Computed values

We ran Meep, on r2SCAN on GaCu<sub>3</sub>Pt<sub>4</sub> [Pmmm, no. 47] and found that its wire-grid extinction ratio at 365 nm is 26.0 dB and its wire-grid transmittance at 365 nm is 67 %.
When HfTeO<sub>5</sub> [C2/c, no. 15] is calculated with r2SCAN meta-GGA, the volume is 12.5 Å³ per atom.
We ran Boltzmann equation in r2SCAN+U on GaSbO4 [Cmmm] and found that its share of the lattice thermal conductivity that is tunnelling between modes at 300 K by the Boltzmann equation in r2SCAN+U is 0.69 %, its ratio of the best direction's lattice thermal conductivity to the worst's at 300 K by the Boltzmann equation in r2SCAN+U is 2.34, its lattice thermal conductivity in its worst direction at 300 K by the Boltzmann equation in r2SCAN+U is 18.95 W/(m K), its mean width of the phonons, as a share of their frequency, at 300 K by the Boltzmann equation in r2SCAN+U is 0.93 %, its mean lattice thermal conductivity at 300 K by the Boltzmann equation in r2SCAN+U is 33.29 W/(m K) and its mean lattice thermal conductivity in r2SCAN+U at 300 K in grains of 20 nm is 10.32 W/(m K).
We ran r2SCAN meta-GGA on HfSc<sub>5</sub>N<sub>4</sub> [C2/m, no. 12] and found that its magnetic moment is 0.00 μB per atom.
When Zn<sub>2</sub>Sc<sub>5</sub>Sb [I4/mcm, no. 140] is calculated with r2SCAN meta-GGA, the bulk modulus is 76 GPa.
When Zn<sub>3</sub>Zr<sub>3</sub>O [Fd-3m, no. 227] is calculated with GGA-PBEsol, the formation energy is -1.04 eV per atom.
When Ti<sub>2</sub>Mn<sub>3</sub>Li<sub>4</sub>O<sub>10</sub> [P-1, no. 2] is calculated with r2SCAN+U, the magnetic moment is 0.00 μB per atom.
When ZrFe3Si2 [Pmmn] is calculated with r2SCAN meta-GGA, the bulk modulus is 149 GPa.